DFT results

HSE06@PBE run on germanium monotelluride, ultrathin sheet, -1.5% biaxial strain in its plane finished: theoretical smallest direct gap = 0.794 eV
revTPSS run on Sc3Al2N5 [R-3m, No. 166] finished: theoretical smallest direct gap = 1.280 eV
PET-OMAD-S (machine-learned potential) run on CrB-type HfAl [Cmcm] finished: lowest optical phonon at the zone centre (negative if imaginary) = 103.8 cm⁻¹
rev-vdW-DF2 run on WMoP2Cl2 [P-6m2, No. 187] finished: density of states within about 0.2 eV of the Fermi level = 0.703 states/eV per atom
HSEsol run on TiVI6 [P-31m, No. 162], +1% uniaxial strain along [0001] finished: largest spin moment on one atom = 2.463 μB
PBEsol run on Hg6ZnSeTe6 [R3m, No. 160], -1% uniaxial strain along [0001] finished: mean transverse strain = 0.304 %
PBE run on ScYO3 [R-3c, No. 167], at 2.5 GPa finished: hole mass (harmonic mean over directions) = 0.828 m_e
PBE run on TaTiPd2Si4 [Pm, No. 6] finished: lattice constant a = 4.811 Å, lattice constant b = 3.632 Å, lattice constant c = 7.027 Å, density = 7.495 g/cm³, mean distance to the nearest neighbour = 2.502 Å, β of the conventional cell = 91.49 °
LDA run on In2SeS [R3m, No. 160], at 6 GPa finished: lowest optical phonon at the zone centre (negative if imaginary) = 46.60 cm⁻¹
HSE06@PBE run on Mg2STe [R3m, No. 160] finished: theoretical band gap = 2.18 eV
SevenNet-l3i5 (machine-learned potential) run on Ti4Si3Ge [P2/m], +1.6% uniaxial strain along [001], other dimensions held (remark: doubtful) finished: energy relative to the unstrained cell = 2.425 meV/atom, uniaxial stress, positive in tension = 3.244 GPa
rev-vdW-DF2 run on PbSi3C2Ge2 [P3m1] finished: density = 5.805 g/cm³, mean distance to the nearest neighbour = 2.240 Å, lattice constant a = 3.112 Å, lattice constant c = 31.42 Å, mean distance from the Pb site to its first shell of neighbours = 3.153 Å
PET-OMat-S (machine-learned potential) run on Ti4CN3 [C2/m] finished: volume = 9.8 Å³/atom
r2SCAN run on TaV2NbSi4 [Pmmm, No. 47] finished: density of states within about 0.2 eV of the Fermi level = 0.585 states/eV per atom
vdW-DF-cx run on CsLiCu2Cl6 [I-4m2, No. 119], at 1.5 GPa (remark: doubtful) finished: density of states within about 0.2 eV of the Fermi level = 0.308 states/eV per atom
r2SCAN run on KTO [Pnma, No. 62] finished: hole mass (harmonic mean over directions) = 1.740 m_e
PBE run on bcc iron finished: density = 8.194 g/cm³, mean distance to the nearest neighbour = 2.450 Å, lattice constant a = 2.829 Å, mean distance from the Fe site to its 8 nearest neighbours = 2.450 Å; vs experiment: density = 7.86 g/cm³ (α (bcc)), a = 2.87 Å (α)
PBE run on CoAuAg2 [Pmm2, No. 25], spins ferromagnetic finished: density of states within about 0.4 eV of the Fermi level = 0.876 states/eV per atom, spin polarisation near the Fermi level = -65.02 %, largest spin moment on one atom = 1.714 μB
PET-MAD-S 1.6 (machine-learned potential) run on cesium magnesium fluoride [Pm-3m, No. 221], +1.6% biaxial strain in the (001) plane finished: volume = 15.0 Å³/atom
PBEsol run on Co3Pt2Cu3 [P4mm, No. 99], +3.6% shear strain between [001] and [110] finished: net moment = 0.72 μB/atom
PBEsol run on hexagonal chromium disilicide, at 1.5 GPa finished: theoretical band gap = 0.34 eV; vs experiment: CrSi2 (P6222) at ambient pressure: band gap = 0.3 eV (approximate value)
PET-OMAD-S (machine-learned potential) run on Ti2NI [P-6m2, No. 187] (remark: without LO-TO splitting) finished: top optical phonon = 414 cm-1
PET-OMat-S (machine-learned potential) run on hafnium silicon selenide [P4/nmm, No. 129], +2% biaxial strain in the (001) plane, other dimensions held finished: lowest optical phonon at the zone centre (negative if imaginary) = 83.39 cm⁻¹
TPSS run on GaIn2N2As [P3m1, No. 156] (remark: doubtful: it includes the strain energy of another functional's geometry) finished: energy of formation = 0.03 eV/atom
r2SCAN run on MnFe2Pd4Ni5 [Pmm2, No. 25], +2.4% biaxial strain in the (100) plane, other dimensions held finished: density of states within about 0.4 eV of the Fermi level = 0.578 states/eV per atom, spin polarisation near the Fermi level = -50.77 %, largest spin moment on one atom = 4.016 μB
PBE+U run on MnSb2FeO6 [C2/c, No. 15] finished: largest spin moment on one atom = 4.270 μB
PBE+D4 run on ZnCdSeTe [Pmm2], +1% uniaxial strain along [010] finished: mean electron mass = 0.06 m_e
r2SCAN+rVV10 run on ZrIn3 [Pm-3m, No. 221] finished: volume = 22.2 Å³/atom
rev-vdW-DF2 run on ZnPbO2 [P4mm, No. 99], -2% uniaxial strain along [100] finished: energy relative to the unstrained cell = 0.142 meV/atom, uniaxial stress, positive in tension = -0.158 GPa
PET-OMat-S (machine-learned potential) run on SiGe [P63/mmc, No. 194] finished: energy relative to the P3m1 structure = 365.5 meV/atom
PET-OMat-S (machine-learned potential) run on BiSc2InN4 [P4/mmm, No. 123], +2% biaxial strain in the (001) plane finished: energy relative to the unstrained cell = 9.704 meV/atom, mean in-plane stress, positive in tension = 5.539 GPa
TASK run on InGaO3 [R-3, No. 148], -0.8% uniaxial strain along [0001] finished: theoretical smallest direct gap = 3.577 eV; vs experiment: unstrained InGaO3 (β-Ga2O3 type, C2/m): band gap = 3.3 eV (approximate)